With DFT (PBEsol), we obtain for HgPd2Te3 (P-3m1, trigonal) a D(E) averaged from about 0.4 eV below to about 0.4 eV above EF of 0.321 states/eV per atom.
Calculations on a neutral Rh monovacancy in Rh2CuSe4 (I41/amd, tetragonal) (28-site supercell) with DFT (PBEsol) yield a D(E) averaged from about 0.4 eV below to about 0.4 eV above EF of 0.521 states/eV per atom.
With DFT (r2SCAN), we obtain for WHfO4 (Cmmm, orthorhombic) (remark: doubtful) a D(E) averaged from about 0.4 eV below to about 0.4 eV above EF of 0.591 states/eV per atom.
With DFT (PBE), we obtain for a neutral Zr-on-W antisite in W2Zr (Fd-3m, cubic) (24-site supercell) a D(E) averaged from about 0.4 eV below to about 0.4 eV above EF of 0.581 states/eV per atom.
With DFT (r2SCAN), we obtain for a neutral W monovacancy in Al5W (P6322, hexagonal) (48-site supercell) a D(E) averaged from about 0.4 eV below to about 0.4 eV above EF of 0.216 states/eV per atom.
With DFT (PBEsol), we obtain for ordered RuGe0.5Si0.5 (P4/mmm, tetragonal) a D(E) averaged from about 0.4 eV below to about 0.4 eV above EF of 0.191 states/eV per atom.
Calculations on Zr incorporated on the Ti sublattice in L12 Pd3Ti (on 1 of 8 sublattice sites) with vdW-DF-cx yield a D(E) averaged from about 0.4 eV below to about 0.4 eV above EF of 0.358 states/eV per atom.
Calculations on Ta2HfC3 (Immm, orthorhombic) with DFT (r2SCAN) yield a D(E) averaged from about 0.4 eV below to about 0.4 eV above EF of 0.262 states/eV per atom.
With DFT (LDA), we obtain for Al4CuRu (R-3m, rhombohedral) a D(E) averaged from about 0.4 eV below to about 0.4 eV above EF of 0.388 states/eV per atom.
With vdW-DF, we obtain for Re2W2S4TeSe3 (Pm, monoclinic) a D(E) averaged from about 0.4 eV below to about 0.4 eV above EF of 0.394 states/eV per atom.
With PBEsol+D3(BJ), we obtain for SeS (P4/mmm, tetragonal) a D(E) averaged from about 0.4 eV below to about 0.4 eV above EF of 0.475 states/eV per atom.
Calculations on rock-salt SnAs (Fm-3m, cubic) with DFT (r2SCAN) yield a D(E) averaged from about 0.4 eV below to about 0.4 eV above EF of 0.337 states/eV per atom, a Voigt–Reuss–Hill shear modulus of 36.36 GPa, an isotropic Young's modulus in the Voigt–Reuss–Hill (VRH) scheme of 93.45 GPa, a C11 of 151.7 GPa, a C12 of 32.85 GPa and a C44 of 25.88 GPa.